With DFT-PBE, we obtain for Pt3Se4Te2 (#164) (P-3m1-ordered, unlike-pair fraction 67%) a density of states within about 0.2 eV of the Fermi energy of 0.344 states/eV per atom.
Calculations on MoW3 (Fm-3m) with DFT-PBE (remark: doubtful: the k-mesh, or the interpolation on it, may be too coarse) yield a density of states within about 0.2 eV of the Fermi energy of 0.508 states/eV per atom and a mean magnitude of the group velocity on the Fermi surface of 5.269 10⁵ m/s.